Calculated properties

BaLa (P-3m1, no. 164) was studied in PBEsol, where its lowest optical phonon frequency at Γ (imaginary shown as negative) equals 21.87 cm-1.

Within LDA, ZrSn2Se6 (R-3) is found to have a lowest optical phonon frequency at Γ (imaginary shown as negative) of 16.43 cm-1.